Calculations on the (100) Rb4GaI5 surface (space group I4) (film thickness 5.6 Å) with WC yield an electron affinity of 2.08 eV.